Computed values

MgGa2O4 (R3m) by DD-RSH-CAM → theoretical E_gap 6.1 eV
InBiS2 (P2/c) by PET-OMat-S (machine-learned potential) (remark: without LO-TO splitting) → top zone-centre optical mode 323 cm⁻¹
ordered HgPbAs0.5PSb0.5 (C2), at the lattice parameters of Cd2Pb2AsP2Sb by HSE03 → electronic DOS in a window of about ±0.2 eV centered on the Fermi energy 0.048 states/eV per atom
MgY2In (Fm-3m), at the lattice parameters of MgSc2In by GGA-PBEsol → electronic DOS in a window of about ±0.2 eV centered on the Fermi energy 0.645 states/eV per atom, ⟨vF⟩ 2.615 10⁵ m/s
Ga3BNSb3 (Cm) by MACE-MPA-0 (machine-learned potential) (remark: doubtful: it relaxed to a cell whose proportions differ from the given one's by over 8%) → bulk modulus 33 GPa
Ba2AuAl7 (P-4m2) by OFR2 → average volume per atom 23 Å³ per atom
TlSbF4 (C2), under biaxial strain of -2% in the (001) plane by HISS (remark: without LO-TO splitting) → top zone-centre optical mode 543 cm⁻¹
CaInGe (P3m1), at the lattice parameters of BaInGe by BEEF-vdW → electronic DOS in a window of about ±0.2 eV centered on the Fermi energy 0.563 states/eV per atom, ⟨vF⟩ 4.776 10⁵ m/s